a-SiO2 with a surface OH coverage of 4.1 per nm², reaction [C5H9O2]* + HfCp(NMe2)3 → NMe2* + [C5H9O2]Hf(C5H5)(NMe2)2 (HfCp(NMe2)3 = (cyclopentadienyl)tris(dimethylamido)hafnium) at a full inhibitor layer of pivalic acid (bound by tBuCOOH + OH* → C5H9O2* + H2O; 2.8 per nm²), supercell area of 1.45 nm²
functional: ωB97M-V//r²SCAN+rVV10
remark: not checked against measurements; one patch of a glass that a learned potential made; the slab has a lower form
reaction energy (from the separated reactants to the adsorbed products): -1.39 eV
reaction energy (from the separated reactants to the separated products): -0.89 eV

the reaction cyclo[CH(SiH2)CHCHCHCH]* → (Cp)* + SiH2* on Si-terminated PtSi(011) (axes b < a < c)
functional: RPBE//rev-vdW-DF2
remark: not checked against measurements
reaction energy (each species adsorbed separately): 0.41 eV

clean Ru(0001) surface, reaction SiH3(NiPr2) → SiH2(NiPr2)* + H* (SiH3(NiPr2) = (diisopropylamino)silane), supercell area of 1.01 nm²
functional: RPBE//r²SCAN+rVV10
remark: not checked against measurements; other bonds change too
reaction energy (from the separated reactants to the adsorbed products): -2.35 eV

clean In0.5Ga0.5As(001)-c(4×4)β, reaction 2 As (top layer) → As2(g) + a dimer vacancy (desorption of a group V dimer) at the two atoms of one dimer (bare As and bare As), the dimer is the middle one of its block, 1.38 nm² cell
functional: r²SCAN+rVV10
remark: not checked against measurements; for the first to leave a perfect terrace; one random arrangement of the alloy
reaction energy (to the separated products): 3.75 eV

bare TiN(100), reaction [C4H9O3P]H* + Hf(NMe2)4 → [C4H9O3P]Hf(NMe2)3* + HNMe2 (Hf(NMe2)4 = tetrakis(dimethylamido)hafnium) at a full inhibitor layer of butylphosphonic acid (bound by BuPO3H2 → PC4H10O3* + ½ H2; 5.6 per nm²), less one molecule per cell,, 1.78 nm² cell
functional: r²SCAN+rVV10
remark: not checked against measurements
reaction energy (from the separated reactants to the adsorbed products): 0.89 eV
reaction energy (from the separated reactants to the separated products): 0.49 eV

clean Si(001)-2×1, strained by −3.0% in its plane, with its top layer of As, reaction 2 As (top layer) → As2(g) + a dimer vacancy (desorption of a group V dimer) at the two atoms of one dimer (bare As and bare As), surface supercell of 2.22 nm²
functional: rev-vdW-DF2//r²SCAN+rVV10
remark: not checked against measurements; for the first to leave a perfect terrace
reaction energy (to the separated products): 5.25 eV

dissociation of adsorbed CH3C(CH)CH2 into adsorbed CH3C(CH)CH and H on W(110)
functional: r²SCAN+rVV10//rev-vdW-DF2
remark: not checked against measurements
reaction energy (each species adsorbed separately): -0.64 eV

the reaction RuCl2(CO)2* → RuCl2(CO)* + CO* on Ru/Si-terminated CsCl-type RuSi(110)
functional: RPBE//rev-vdW-DF2
remark: this method puts whole depositions too far uphill
reaction energy (each species adsorbed separately): -0.31 eV

a-Al2O3 surface covered with fluorine at 7.2 atoms/nm², reaction MoOCl4 → MoOCl3* + Cl*, supercell area of 1.11 nm²
functional: r²SCAN+rVV10
remark: not checked against measurements; one patch of a glass that a learned potential made; the slab has a lower form
reaction energy (from the separated reactants to the adsorbed products): -1.21 eV

the reaction Ta(CH3)Cl2* → Ta(CH3)Cl* + Cl* on Al-terminated Al3Ta(110)
functional: RPBE//rev-vdW-DF2
remark: this method puts whole depositions too far uphill
reaction energy (each species adsorbed separately): -0.02 eV

surface reaction B2(ads) → 2 B(ads) on Si-terminated WSi2(112) (tetragonal phase)
functional: RPBE//rev-vdW-DF2
remark: not checked against measurements; an adsorbed atom has sunk below the surface
reaction energy (each species adsorbed separately): 0.39 eV

the reaction HCOOH* → HCOO* + H* on Rh(111)
functional: optB88-vdW//rev-vdW-DF2
remark: not checked against measurements
reaction energy (each species adsorbed separately): -0.61 eV

dissociation of adsorbed CH3C(CH)NC(CH3)(O)O into adsorbed CH3C(CH)NC(CH3)O and O on Cu(111)
functional: RPBE//rev-vdW-DF2
remark: not checked against measurements
reaction energy (each species adsorbed separately): -0.90 eV

surface reaction SiCl3OCH(CH2N(CH3)2)(CH3)(ads) → SiCl2OCH(CH2N(CH3)2)(CH3)(ads) + Cl(ads) on NiSi(111) (Ni/Si termination)
functional: RPBE//rev-vdW-DF2
remark: not checked against measurements
reaction energy (each species adsorbed separately): -0.82 eV

a-HfO2 with a surface OH coverage of 6.7 per nm², reaction O-H* + SiMe(NMe2)3 → O-SiMe(NMe2)2* + HNMe2 (SiMe(NMe2)3 = tris(dimethylamino)(methyl)silane), supercell area of 1.19 nm²
functional: ωB97M-V//r²SCAN+rVV10
remark: not checked against measurements; one patch of a glass that a learned potential made
reaction energy (from the separated reactants to the adsorbed products): -1.65 eV
reaction energy (from the separated reactants to the separated products): -1.08 eV
reaction energy (from the separated reactants to the separated products, with the surface annealed): -1.24 eV
desorption energy of the gaseous product: 0.57 eV

loss of one H atom from adsorbed NH3 to the Mo(110) surface, leaving NH2* and H*, at a chlorine precoverage of 5.3 atoms per nm², A = 1.12 nm²
functional: optB88-vdW//rev-vdW-DF2
remark: not checked against measurements
reaction energy (each species adsorbed separately): -0.52 eV

H atom transfer from adsorbed CH3CH2CH2 to the Si-terminated NiSi2(111) surface, leaving CH3CH2CH*
functional: rev-vdW-DF2
remark: not checked against measurements
reaction energy (each species adsorbed separately): 0.98 eV

Cl atom transfer from adsorbed MoCl3 to the Si-terminated Mo3Si(110) surface, leaving MoCl2*
functional: optB88-vdW//rev-vdW-DF2
remark: this method puts whole depositions too far uphill
reaction energy (each species adsorbed separately): 0.01 eV

a-TiO2 with a surface OH coverage of 4.1 per nm², reaction O-H* + MoCp2H2 → O-MoH2(C5H5)* + CpH (MoCp2H2 = bis(cyclopentadienyl)dihydridomolybdenum), supercell area of 1.46 nm²
functional: r²SCAN+rVV10
remark: not checked against measurements; one patch of a glass that a learned potential made
reaction energy (from the separated reactants to the adsorbed products): 0.06 eV
reaction energy (from the separated reactants to the separated products): 0.58 eV
reaction energy (from the separated reactants to the separated products, with the surface annealed): 0.40 eV
desorption energy of the gaseous product: 0.52 eV

CH2NH2* dissociation to CHNH2* + H* on the HfN(100) surface exposing both Hf and N
functional: rev-vdW-DF2
remark: not checked against measurements; the program warned about an electronic state
reaction energy (each species adsorbed separately): 1.09 eV

a-Si3N4 surface bearing 4.3 NH2 groups and 4.3 NH groups per nm², reaction Ru(dmbd)(CO)3 → RuC9H10O3(NH2)* (in which the surface's Si-N bond parts, with what it took from the surface in brackets; Ru(dmbd)(CO)3 = tricarbonyl(2,3-dimethylbutadiene)ruthenium), supercell area of 1.16 nm²
functional: HSE06-D3(BJ)//r²SCAN+rVV10
remark: not checked against measurements; its edge-sharing tetrahedra may be unusually reactive; one patch of a glass that a learned potential made; the slab has a lower form
reaction energy (from the separated reactants to the adsorbed products): -0.71 eV

reaction Al(CH3)(Cp)* → Al(Cp)* + CH3* on Al-terminated θ-CuAl2(001)
functional: rev-vdW-DF2
remark: this method puts whole depositions too far uphill; a bond is so stretched that an adsorbate may be little more than its pieces
reaction energy (each species adsorbed separately): 0.00 eV

MoI* → Mo* + I* on Si-terminated tetragonal MoSi2(112)
functional: optB88-vdW//rev-vdW-DF2
remark: this method puts whole depositions too far uphill
reaction energy (each species adsorbed separately): 0.73 eV

Ir(CH2CHCH2)2* dissociation to Ir(CH2CHCH2)(CH2CHCH)* + H* on the IrAl(110) surface exposing both Al and Ir
functional: rev-vdW-DF2
remark: this method puts whole depositions too far uphill; a bond is so stretched that an adsorbate may be little more than its pieces
reaction energy (each species adsorbed separately): -0.97 eV

reaction Co(tmeda)Cl2* + SiI3* → Co(tmeda)Cl* + SiClI3* on Si-terminated CoSi2(111), tmeda: tetramethylethylenediamine
functional: r²SCAN+rVV10//rev-vdW-DF2
remark: this method puts whole depositions too far uphill
reaction energy (each species adsorbed separately): 0.72 eV

the reaction Ta(NH)Br4* → TaBr4* + NH* on N-terminated ε-TaN(10-11)
functional: r²SCAN+rVV10//rev-vdW-DF2
remark: this method puts whole depositions too far uphill
reaction energy (each species adsorbed separately): -0.57 eV

Y2Si2O7 glass, reaction Si-O + H2O → Si-OH + H-O of one molecule with one Si-O bond, search over bonds of this kind, lowest result
functional: PBE0-D3(BJ) on r²SCAN+rVV10 geometries
remark: the same calculation in r2SCAN+rVV10 missed its lab check on reaction energies; a learned potential made the glass; the search is unsure in glasses with a metal
reaction energy (from the free gas and the empty glass, negative if favourable): -0.96 eV

the reaction CH3CH* + O* → CH2CH* + OH* on Ni(111)
functional: optB88-vdW//rev-vdW-DF2
remark: not checked against measurements
reaction energy (each species adsorbed separately): 0.18 eV

Si(100)-(2×1) with H-Si-Si-H surface dimers (one H per dimer atom), reaction SiH2I2 → SiH2I* + I* (opening one of the surface's Si-Si bonds), supercell area of 1.18 nm²
functional: HSE06-D3(BJ)//r²SCAN+rVV10
remark: not checked against measurements
reaction energy (from the separated reactants to the adsorbed products): -0.66 eV

the reaction NO* → N* + O* on Al-terminated γ-TiAl(110)
functional: rev-vdW-DF2
remark: not checked against measurements
reaction energy (each species adsorbed separately): -3.67 eV

reaction cyclo[CH2CHCHCHCHCH]* → C6H6* + H* on Mo/N-terminated β-Mo2N(001)
functional: optB88-vdW//rev-vdW-DF2
remark: not checked against measurements
reaction energy (each species adsorbed separately): -0.65 eV

dissociation of adsorbed PF2 into adsorbed PF and F on Ir(111)
functional: r²SCAN+rVV10//rev-vdW-DF2
remark: not checked against measurements
reaction energy (each species adsorbed separately): 0.55 eV